Calculated properties

| crystal | case | method | E$_{vac}$ − E$_{F}$ [eV] |
|---|---|---|---|
| Bi$_{3}$N$_{4}$ | 2D sheet, bilayer, parallel stacking, N above subsurface N | PBE+D3(BJ) | 6.21 |